Computed values

Within r2SCAN+rVV10, the reaction Sr-O + NH3 → Sr-NH2 + H-O of one molecule with one Sr-O bond in SrTiO<sub>3</sub> glass (at one 2.79 Å bond picked as typical, with the attacked Sr bonded to 8 O, and the leaving O to 3 Ti and 2 Sr at angles of 75°, 83°, 88° and 161° to the bond, with the molecule beside it, before it reacts) (remark: a learned potential made the glass; other bonds change too) is found to have a Bader effective charge of the Sr being attacked of 1.61 e, a QTAIM charge of the leaving O atom of -1.31 e, a Bader charge of the nitrogen from the molecule of -1.44 e and a net Bader charge on the transferring H of 0.41 e.
Within harmonic transition-state theory on r2SCAN+rVV10//rev-vdW-DF2, the splitting of Si<sub>3</sub>H<sub>8</sub>* into SiH<sub>3</sub>SiH<sub>2</sub>* and SiH<sub>3</sub>* on the silicon-terminated (10-12) face of TaSi<sub>2</sub> already carrying 7.9 adsorbed bromine atoms per square nanometer (1.53 nm² cell) (remark: the same calculation in rev-vdW-DF2 missed its lab check on clean surfaces' barriers; the layer has a lower arrangement that the search missed; the surface itself rearranges; the layer rearranges into a higher form than its reference, and a lower one may exist; may include a further rebuilding of the surface; only an estimate, as no saddle converged) is found to have a log10 of the reactive sticking coefficient at 300 °C, neglecting site blocking by the layer of -27.8.
Within PBE0-D3(BJ) on r2SCAN+rVV10 geometries, the reaction Al-O + NH3 → Al-NH2 + H-O of one molecule with one Al-O bond in amorphous Al2SiO5 (at one 1.8 Å bond picked as typical, with the attacked Al bonded to 4 O, and the leaving O to 1 Si and 2 Al at angles of 92° and 138° to the bond) (remark: not checked against measurements; a learned potential made the glass; other bonds change too; the search is unsure in glasses with a metal) is found to have an energy of the pre-reaction complex relative to the gas-phase molecule and the bare glass of -0.20 eV.
the NiAl(110) slab with one Nb atom substituted at the Al site 2.1 Å below its Al/Ni-terminated surface was studied in r2SCAN+rVV10 on rescaled rev-vdW-DF2 geometries (remark: the same calculation in rev-vdW-DF2 missed its lab check on pure metals), where its substitutional energy of Nb at the Al site (μ_Nb and μ_Al from the pure solids) equals 1.30 eV and its solute segregation energy (zero at the corresponding site 4.2 Å deep, negative where this site is more stable) equals -0.35 eV.
Within HSE06 + a hydrogenic model with r2SCAN's band mass, a selenium atom occupying an antimony lattice site in ordered AlSb<sub>0.125</sub>As<sub>0.875</sub> (F-43m, no. 216) (an ordered alloy) (remark: this method missed its lab check) is found to have a (+/0) thermodynamic transition level above the valence band edge of 1.63 eV and a donor ionization energy (+/0) of 0.03 eV.
Within DFT-r2SCAN, Hf migration by the vacancy mechanism in Al (Fm-3m) (on Al's site, paired with a vacancy of Al) is found to have a magnetic moment of the hafnium atom in the minimum-energy configuration of 0 μ_B, a ground-state relaxation volume of 3.2 Å3 and a nearest hafnium-aluminum separation in the lowest-energy state of 2.85 Å.
a short-circuited capacitor of tetragonal P4mm PbTiO<sub>3</sub> (001) between a SrO-terminated SrRuO<sub>3</sub>(001) bottom electrode and an Au(001) top electrode (17 cation planes thick, ending in TiO2, cubic perovskite SrRuO3 and fcc Au strained to fit the film, abrupt single-domain model, polarized away from the top interface, reached by spontaneous reversal from the opposite polarity) was studied in TASK on r2SCAN+rVV10 geometries (remark: the same calculation in HSE06 missed its lab check; the top electrode is strained by up to 5.7%; sensitive to the k-mesh; carriers spilled into the film in r2SCAN+rVV10, so barriers and fields reflect a pinned band edge, not the interface), where its electron Schottky barrier height with polarization pointing away from the interface equals 1.15 eV, its Schottky barrier for electrons Φ<sub>Bn</sub> (P toward the contact) equals -0.29 eV, its hole injection barrier at the electrode from which the polarization points away equals 1.32 eV and its p-type Schottky barrier with polarisation pointing towards the interface equals 2.77 eV.
Within PBEsol on HSE06 geometries, the hafnium–germanium complex (Hf<sub>Zr</sub>–Ge<sub>Zr</sub>) in monoclinic ZrO<sub>2</sub> (charge -1, spin 1/2, about C1 symmetry, nucleus: Ge with 3 O at 1.84 to 1.87 Å, part of the defect and with the most spin) (remark: this charge is never the stable one) is found to have an e²qQ/h of ⁷³Ge of 24.4 MHz and a local spin population from Voronoi analysis of 0.427 electrons.